{"compound": "Cd3SeTe2", "space_group": "P-4m2, tetragonal", "system": "P substituting for Te (P_Te) (site 2 of 3), 1/8 substitution", "method": "r2SCAN meta-GGA", "length of lattice vector a [Å]": 4.480, "c lattice constant [Å]": 19.19, "doped-site bond distance d_avg, averaged over the 4 nearest neighbours [Å]": 2.519, "per-atom volume change ΔV/V0 [%]": -2.811}
{"compound": "Ti3In3Al2(10-10) slab", "space_group": "P-62m, hexagonal", "system": "film thickness 19.2 Å", "method": "r2SCAN+rVV10", "electronic density of states near the Fermi level (within about 0.2 eV) [states/eV per atom]": 0.627}
{"compound": "Cu8Al", "space_group": "I4/mmm, tetragonal", "method": "PET-OMat-S (machine-learned potential)", "E_form [eV per atom]": -0.08}
{"compound": "MoSi7C8", "space_group": "I-4m2, tetragonal", "system": "Ge substituting for Si (Ge_Si) (site 1 of 2), 1/14 substitution", "method": "HSE06 hybrid DFT", "electronic density of states near the Fermi level (within about 0.4 eV) [states/eV per atom]": 0.015, "net spin magnetization integrated over the cell [Bohr magnetons]": 4, "max. atomic spin moment ms [Bohr magnetons]": 1.157}
{"compound": "Ca2MgRh2", "space_group": "P4/mbm", "system": "(100) surface, 6.9 Å film", "method": "TM", "WF [eV]": 3.05}
{"compound": "TaFe4Au", "space_group": "F-43m, cubic", "method": "DFT (PBEsol)", "electronic density of states near the Fermi level (within about 0.4 eV) [states/eV per atom]": 0.796, "spin polarization ratio near the Fermi energy [%]": -16.98, "max. atomic spin moment ms [Bohr magnetons]": 1.666}
{"compound": "CaZn2Bi2", "space_group": "P-3m1, trigonal", "method": "SevenNet-l3i5 (machine-learned potential)", "remark": "without LO-TO splitting", "top zone-centre optical mode [cm⁻¹]": 120}
{"compound": "Zr2Rh3Si", "space_group": "R-3m, rhombohedral", "method": "HISS", "electronic density of states near the Fermi level (within about 0.4 eV) [states/eV per atom]": 0.392}
{"compound": "Rb4CdP2", "space_group": "R-3m, rhombohedral", "method": "DFT (PBEsol)", "cell volume per atom [Å^3/atom]": 39.2}
{"compound": "TaIrSi", "space_group": "Pnma, orthorhombic", "method": "DFT-LDA", "electronic density of states near the Fermi level (within about 0.4 eV) [states/eV per atom]": 0.325}
{"compound": "Cs2MoBr6", "space_group": "Fm-3m, cubic", "system": "Cl substituting for Br (Cl_Br), 1/24 substitution", "method": "r2SCAN meta-GGA", "length of lattice vector a [Å]": 10.82, "average distance from the dopant site to its nearest neighbor [Å]": 2.382, "per-atom volume change ΔV/V0 [%]": 0.312}
{"compound": "ordered Ge2.5Si1.5C3", "space_group": "Cm, monoclinic", "system": "P substituting for Ge (P_Ge) (site 5 of 5), 1/20 substitution", "method": "DFT (PBEsol)", "remark": "doubtful: it relaxed to a cell whose proportions differ from the given one's by over 8%", "electronic density of states near the Fermi level (within about 0.4 eV) [states/eV per atom]": 0.155}
{"compound": "Ca2BiF(001) slab", "space_group": "P2_1/c, monoclinic", "system": "film thickness 13.8 Å", "method": "r2SCAN meta-GGA", "γ_surf [J/m2]": 0.44}
{"compound": "SrIrNiZn", "system": "slab cut parallel to the (11-20) plane, ≈8 Å thick, Ir → Co substitution at the outermost Ir sites", "method": "DFT (PBEsol)", "mean NN distance [Å]": 2.478, "out-of-plane distance between the outermost atoms [Å]": 6.414, "nearest-neighbour separation between a substitutional atom and the host film [Å]": 2.269}
{"compound": "Ta2Mo3", "space_group": "I4/mmm, tetragonal", "system": "Re substituting for Mo (Re_Mo) (14-fold site), 1/15 substitution", "method": "DFT (PBEsol)", "ΔE_sub [eV]": -0.32}
{"compound": "NaMg2AlSe3S", "space_group": "Cm, monoclinic", "method": "DFT (PBEsol)", "calculated Eg [eV]": 2.58}